Calculated properties

r2SCAN gives Y10Ga3Sb3 (P-62m) a states at the Fermi level per eV per atom of its element (Y 4d) of 0.61, a states at the Fermi level per eV per atom of its element (Ga 4s) of 0.005, a states at the Fermi level per eV per atom of its element (Ga 4p) of 0.19, a states at the Fermi level per eV per atom of its element (Sb 5s) of 0.007 and a states at the Fermi level per eV per atom of its element (Sb 5p) of 0.052. r2SCAN gives La2Mg15Ag2 (R-3m) a states at the Fermi level per eV per atom of its element (La 5d) of 1.59, a states at the Fermi level per eV per atom of its element (La 4f) of 0.11 and a states at the Fermi level per eV per atom of its element (Ag 4d) of 0.028. r2SCAN predicts that Ba3Zn2Ga9 (Immm) has a states at the Fermi level per eV per atom of its element (Ba 5d) of 0.43, a states at the Fermi level per eV per atom of its element (Zn 3d) of 0.009, a states at the Fermi level per eV per atom of its element (Ga 4s) of 0.075 and a states at the Fermi level per eV per atom of its element (Ga 4p) of 0.31. r2SCAN gives Hf2CoPd (C2/m) a states at the Fermi level per eV per atom of its element (Hf 5d) of 0.52, a states at the Fermi level per eV per atom of its element (Co 3d) of 0.24 and a states at the Fermi level per eV per atom of its element (Pd 4d) of 0.086.